Simulation summary

- Sc5Sb3S (No. 193): DFT (r2SCAN) ratio of the density of states at the Fermi level to its mean on the emptier side 1.68, mean density of states on the emptier side 0.37 per eV per atom
- C16 Zr2Ni (No. 140): DFT (r2SCAN) ratio of the density of states at the Fermi level to its mean on the emptier side 0.929, mean density of states on the emptier side 1.02 per eV per atom